DFT-LDA run on rhombohedral Cd3GeI8 in R-3m, No. 166 (remark: doubtful: it includes the strain energy of another functional's geometry) finished: energy of mixing from GeI2 and CdI2 in the R-3m structure = 4.195 meV/atom